We ran transition-state theory on HSE06-D3(BJ)//r2SCAN+rVV10 on the reaction O-H* + CoCp2 → O-Co(C5H5)* + CpH (CoCp2 = bis(cyclopentadienyl)cobalt) at a full inhibitor layer of bis(dimethylamino)dimethylsilane (bound by SiMe2(NMe2)2 + H* → SiC4H12N* + C2H7N; 0.7 per nm²) on methylated amorphous SiO₂ with 2.8 × 10¹⁴ Si-CH₃/cm² and 1.4 × 10¹⁴ OH/cm² (SiOCH model) (lateral cell area 1.45 nm², under 10 Pa of gas) (remark: not checked against measurements; from a constrained structure, not a true saddle; its electronic state is in doubt; one patch of a glass that a learned potential made; the slab may have a lower form; with estimated vibrations) and found that its log10 of the site-normalized net reaction rate in s⁻¹ at 150 °C, with competing channels neglected is -14.2, its log10 of the site-normalized net reaction rate in s⁻¹ at 250 °C, with competing channels neglected is -11.5 and its log10 of the site-normalized net reaction rate in s⁻¹ at 350 °C, with competing channels neglected is -9.7.